First-principles data

Within optB88-vdW, V_Nb^× in NbCoNiAl [F-43m, cubic] (32-atom supercell) is found to have an electronic density of states near the Fermi level (within about 0.4 eV) of 0.951 states/eV per atom, a spin polarization ratio near the Fermi energy of -3.65 %, a net spin magnetization integrated over the cell of 2.315 Bohr magnetons and a maximum local spin moment of 0.348 Bohr magnetons. Within PET-OMat-S (machine-learned potential), WSiC2 [R3m, rhombohedral] (remark: without LO-TO splitting) is found to have a maximum zone-center phonon frequency (no LO-TO splitting) of 760 cm⁻¹. Within r²SCAN, Li3ZnSc8Ni4 [I4/mmm, tetragonal] is found to have a density of 3.922 g/cm³, an average distance from each atom to its closest neighbor of 2.793 Å, a cell parameter a of 6.404 Å, a c-axis length of 14.05 Å, an average nearest-neighbor distance around Li (CN = 12) of 3.085 Å and an average nearest-neighbor distance around Zn (CN = 12) of 3.065 Å. C_S in 1T-NbS2 (12.5% C-doped) was studied in LDA, where its electronic density of states near the Fermi level (within about 0.4 eV) equals 0.372 states/eV per atom. A (110)-cut slab of ZrO2 (roughly 7 angstroms thick) was studied in WC, where its ionisation energy equals 5.9 eV. Na2Li2SrP2 [R-3m, rhombohedral] was studied in r²SCAN+D3(BJ)-ATM, where its atomic volume equals 20 A^3/atom. Within AM05, A15 Mo3Pt [Pm-3n] is found to have an electronic density of states near the Fermi level (within about 0.4 eV) of 0.984 states/eV per atom. Within r²SCAN, V_O^× (next to 2 Ta) in K3ScTa2O9 [P-3m1, trigonal] (30-atom supercell) is found to have an electronic density of states near the Fermi level (within about 0.4 eV) of 0.348 states/eV per atom.